hydroxylated α-quartz SiO₂(0001) with 9.7 geminal Si–OH per nm², band of the antisymmetric Si-O stretch of O bonded to two Si (one mode per cell) at the reacting site after the step O-H* + SiMe3(NMe2) → O-SiMe3* + HNMe2, 1.4 nm² surface cell; DFT-PBEsol (remark: the product may have lower forms); mean length of the stretching bonds 1.658 Å